Al3Ga4ZnSr2 (space group P-4m2, #115), neutral Al vacancy defect (5-fold site), 30-atom cell by WC → DOS near EF (about ±0.4 eV) 0.325 states/eV per atom
NiYP2 (space group I-4m2, #119), substitutional Te on the P site, 1 in 18 by r²SCAN+SOC → DOS near EF (about ±0.4 eV) 0.301 states/eV per atom
CoIr4, thin film exposing the (0001) face, about 11 Å thick ({111} on the underlying cubic axes), with Rh for the outermost Ir by DFT (PBEsol) → nearest-neighbor distance averaged over all atoms 2.599 Å, z_max − z_min of the atomic positions 8.406 Å, nearest-neighbor distance between a substituted site and the rest of the film 2.671 Å
NaGeBiTe3 (space group P3m1), neutral Bi interstitial, 24-atom cell, from the pure elements by HSE06 hybrid DFT (remark: doubtful: it includes the strain energy of another functional's geometry) → defect formation energy 3.00 eV
Au5In (space group R32) by HSE06 hybrid DFT (remark: doubtful) → DOS near EF (about ±0.4 eV) 0.249 states/eV per atom
Ga2InB2Sb5 (space group R3m, #160), (11-20) surface, 6.1 Å film by optPBE-vdW → E_vac − EF 4.25 eV
TiTa (space group P4/nmm), (100) surface, 4.9 Å film by SevenNet-l3i5 (machine-learned potential) → surface formation energy 1.84 J/m^2
Cu4Ag3 (space group R3, #146), neutral Ag vacancy defect, 28-atom cell, Ag-rich by DFT (PBEsol) → defect formation energy 0.95 eV